Computed values

According to r²SCAN+rVV10, Rb2KYBr6 [P42/m] has a crystallographic density Dx of 3.82 g cm⁻³ and a cohesion energy of 3.68 eV per atom.
Measurements on PbS (Fm-3m) find a cohesive energy of 574.2 kJ/mol (298 K). Measurements on PbS (phase not stated) find a density of 7500 kg/m³ (cubic). At the r²SCAN+rVV10 level, PbS [Cmcm, #63] shows a crystallographic density Dx of 7.70 g cm⁻³ and a cohesion energy of 3.74 eV per atom.
According to r2SCAN, SrPdIn4 [Cmcm, #63] has a crystallographic density Dx of 7.32 g cm⁻³, an E_hull (compound itself excluded from the hull) of 2 meV per atom, a cohesion energy of 3.14 eV per atom and a density of states at the Fermi level of 0.35 per eV per atom.
At the r2SCAN level, K2LiFeO4 [C2, #5] shows a crystallographic density Dx of 2.93 g cm⁻³, an E_hull (compound itself excluded from the hull) of 42 meV per atom and a cohesion energy of 4.08 eV per atom.
According to r2SCAN, GdIr2Ge2 [P4/nmm] has a crystallographic density Dx of 12.76 g cm⁻³, an E_hull (compound itself excluded from the hull) of -19 meV per atom, a cohesion energy of 6.03 eV per atom and a density of states at the Fermi level of 0.47 per eV per atom.
According to r2SCAN, Na3NiSbO5 [C2/m, #12] has a crystallographic density Dx of 4.89 g cm⁻³, an E_hull (compound itself excluded from the hull) of 17 meV per atom and a cohesion energy of 4.17 eV per atom.
At the r2SCAN level, ScMgIn [P3m1] (no spin) shows a crystallographic density Dx of 4.60 g cm⁻³, a cohesion energy of 3.06 eV per atom and a density of states at the Fermi level of 0.52 per eV per atom.
At the r²SCAN+U level, MgMn2(BO3)2 [P21212] shows a crystallographic density Dx of 3.78 g cm⁻³ and an E_hull (compound itself excluded from the hull) of 7 meV per atom.
According to r2SCAN, Ta4Al3 [P6/mmm, #191] has a crystallographic density Dx of 11.54 g cm⁻³, a cohesion energy of 6.34 eV per atom and a density of states at the Fermi level of 0.68 per eV per atom.
According to r²SCAN+U, CsVF4 [P4/mmm, #123] has a crystallographic density Dx of 4.23 g cm⁻³ and an E_hull (compound itself excluded from the hull) of 12 meV per atom.
At the r2SCAN level, Ce2Co5P3 [P4mm, #99] shows a crystallographic density Dx of 7.67 g cm⁻³, a cohesion energy of 4.95 eV per atom and a density of states at the Fermi level of 0.707 per eV per atom.
According to PBE, CeMg4As4 [C2/m, #12] has a crystallographic density Dx of 3.95 g cm⁻³, an E_hull (compound itself excluded from the hull) of 84 meV per atom and a cohesion energy of 3.18 eV per atom.
At the r2SCAN level, ReGa4 [P4/mmm, #123] shows a crystallographic density Dx of 8.39 g cm⁻³, an E_hull (compound itself excluded from the hull) of 321 meV per atom, a cohesion energy of 3.60 eV per atom and a density of states at the Fermi level of 0.34 per eV per atom.
According to r²SCAN+D4, VO(PO4)·H2O [P21, #4] has a crystallographic density Dx of 2.65 g cm⁻³ and an E_hull (compound itself excluded from the hull) of 26 meV per atom.
At the r2SCAN level, BaAl2S4 [P3121, #152] shows a crystallographic density Dx of 2.95 g cm⁻³, an E_hull (compound itself excluded from the hull) of 159 meV per atom and a cohesion energy of 4.58 eV per atom.
According to r²SCAN+rVV10, CuNb3Se6 [P-62m, #189] has a crystallographic density Dx of 6.41 g cm⁻³, an E_hull (compound itself excluded from the hull) of 79 meV per atom, a cohesion energy of 4.91 eV per atom and a density of states at the Fermi level of 0.65 per eV per atom.
At the r²SCAN+rVV10 level, Bi2Sn2TeCl5 [R-3m, #166] shows a crystallographic density Dx of 5.21 g cm⁻³, a cohesion energy of 2.99 eV per atom and a density of states at the Fermi level of 0.011 per eV per atom.
At the r2SCAN level, LiAuTe2O8 [C2/m, #12] (spin polarization neglected) shows a crystallographic density Dx of 6.00 g cm⁻³ and a cohesion energy of 3.58 eV per atom.
At the r²SCAN+U level, Cs2KNiF6 [I4/mmm, #139] shows a crystallographic density Dx of 4.47 g cm⁻³ and an E_hull (compound itself excluded from the hull) of -25 meV per atom.
According to r2SCAN, Nb6RhAu [Pm-3] has a crystallographic density Dx of 10.23 g cm⁻³, an E_hull (compound itself excluded from the hull) of -1 meV per atom, a cohesion energy of 6.15 eV per atom and a density of states at the Fermi level of 0.87 per eV per atom.
At the r²SCAN+rVV10 level, Na2PbS2 [Pbcn, #60] shows a crystallographic density Dx of 4.30 g cm⁻³ and a cohesion energy of 3.26 eV per atom.
At the r²SCAN+D4 level, Cl2·2H2O [P21/c, #14] shows a crystallographic density Dx of 1.79 g cm⁻³ and an E_hull (compound itself excluded from the hull) of 29 meV per atom.
At the r2SCAN level, Ni4SiP3 [Pm, #6] (spin polarization neglected) shows a crystallographic density Dx of 6.03 g cm⁻³, a cohesion energy of 4.60 eV per atom and a density of states at the Fermi level of 0.338 per eV per atom.
According to r²SCAN+U+rVV10, W2HI2Br3 [Cm, #8] has a crystallographic density Dx of 6.05 g cm⁻³ and an E_hull (compound itself excluded from the hull) of 100 meV per atom.
When BeThN2 (hexagonal) is measured, the density is 9.464 g/cm³ (X-ray density). According to PBE, BeThN2 [I-42d, #122] (spin polarization neglected) has a crystallographic density Dx of 9.25 g cm⁻³ and a cohesion energy of 6.08 eV per atom.
According to PBEsol, Ho5Tl3 [P63/mcm] has a crystallographic density Dx of 10.87 g cm⁻³ and a density of states at the Fermi level of 1.22 per eV per atom.
At the r2SCAN level, AcPt2Sn2 [P21/m] shows a crystallographic density Dx of 12.03 g cm⁻³, an E_hull (compound itself excluded from the hull) of -72 meV per atom, a cohesion energy of 5.27 eV per atom and a density of states at the Fermi level of 0.48 per eV per atom.
At the r²SCAN+rVV10 level, Cu3MgBr5 [P1, #1] shows a crystallographic density Dx of 4.62 g cm⁻³ and a cohesion energy of 3.13 eV per atom.
According to PBE, Dy3Au8In5 [Pm-3m, #221] has a crystallographic density Dx of 12.71 g cm⁻³, an E_hull (compound itself excluded from the hull) of 46 meV per atom and a density of states at the Fermi level of 0.48 per eV per atom.
At the r²SCAN+D4 level, LuO(NO3) [Pcca, #54] shows a crystallographic density Dx of 6.30 g cm⁻³.
According to r2SCAN, Li2NiGa2 [R-3m, #166] has a crystallographic density Dx of 5.43 g cm⁻³, an E_hull (compound itself excluded from the hull) of -18 meV per atom, a cohesion energy of 3.07 eV per atom and a density of states at the Fermi level of 0.28 per eV per atom.
According to r2SCAN, KCu2(SO4)2(OH)2 [C2/m, #12] has a crystallographic density Dx of 3.36 g cm⁻³ and a cohesion energy of 4.10 eV per atom.